Nb2H (niobium hydride) (C2/m, #12) by r²SCAN => average distance from the Nb site to its first coordination shell 1.934 Å